{"formula": "Sr2LuSbO6", "sg": "R-3, no. 148", "xc": "r²SCAN", "quadrupole coupling size (Lu) [MHz]": 457, "highest NQR line (Lu) [MHz]": 97.9, "field gradient Vzz (Sb) [×10²¹ V/m²]": 0.51, "field gradient's asymmetry (Sb)": 0.00, "quadrupole coupling size (Sb) [MHz]": 6.70, "highest NQR line (Sb) [MHz]": 2.01}
{"formula": "RbK2CuF8", "sg": "P2/m", "xc": "r²SCAN", "quadrupole coupling size (K) [MHz]": 1.97, "highest NQR line (K) [MHz]": 0.988, "field gradient Vzz (Cu) [×10²¹ V/m²]": -14.9, "field gradient's asymmetry (Cu)": 0.08, "quadrupole coupling size (Cu) [MHz]": 79.2, "highest NQR line (Cu) [MHz]": 39.6}
{"formula": "LiGdS2", "sg": "R-3m, no. 166", "xc": "r²SCAN", "quadrupole coupling size (Gd) [MHz]": 84.0, "highest NQR line (Gd) [MHz]": 42.0, "field gradient Vzz (S) [×10²¹ V/m²]": -0.30, "field gradient's asymmetry (S)": 0.02, "quadrupole coupling size (S) [MHz]": 0.503, "highest NQR line (S) [MHz]": 0.251}
{"formula": "Sc2ZrPdO", "sg": "P4/mmm, no. 123", "xc": "r²SCAN", "quadrupole coupling size (Zr) [MHz]": 9.33, "highest NQR line (Zr) [MHz]": 2.80, "field gradient Vzz (O) [×10²¹ V/m²]": 0.81, "field gradient's asymmetry (O)": 0.00, "quadrupole coupling size (O) [MHz]": 0.501, "highest NQR line (O) [MHz]": 0.150}
{"formula": "Rb6HCl2F3", "sg": "C2/m, no. 12", "xc": "r2SCAN+rVV10", "quadrupole coupling size (Cl) [MHz]": 2.12, "highest NQR line (Cl) [MHz]": 1.07}
{"formula": "LaIr2PdAl4", "sg": "R-3m, no. 166", "xc": "r²SCAN", "quadrupole coupling size (Pd) [MHz]": 15.0, "highest NQR line (Pd) [MHz]": 4.51}
{"formula": "inverse weberite MnFeF5·2H2O", "xc": "r2SCAN+U", "quadrupole coupling size (H) [MHz]": 0.262, "highest NQR line (H) [MHz]": 0.206}
{"formula": "RbCrSnTe3", "sg": "P21/m", "xc": "r2SCAN+rVV10", "quadrupole coupling size (Cr) [MHz]": 2.05, "highest NQR line (Cr) [MHz]": 1.09, "field gradient Vzz (Sn) [×10²¹ V/m²]": -9.02, "field gradient's asymmetry (Sn)": 0.08}
{"formula": "SrRuIn4", "sg": "Pmma, no. 51", "xc": "r²SCAN", "quadrupole coupling size (Ru) [MHz]": 22.6, "highest NQR line (Ru) [MHz]": 6.06}
{"formula": "Fe2P-type CoNiP", "xc": "r²SCAN", "quadrupole coupling size (Ni) [MHz]": 9.98, "highest NQR line (Ni) [MHz]": 5.38}
{"formula": "KCrSn2Br8", "sg": "P-1, no. 2", "xc": "r2SCAN+U+rVV10", "quadrupole coupling size (Cr) [MHz]": 9.09, "highest NQR line (Cr) [MHz]": 4.56, "field gradient Vzz (Sn) [×10²¹ V/m²]": -7.29, "field gradient's asymmetry (Sn)": 0.27}
{"formula": "CuZn6Al2", "sg": "C2/m, no. 12", "xc": "r²SCAN", "quadrupole coupling size (Al) [MHz]": 5.20, "highest NQR line (Al) [MHz]": 1.42}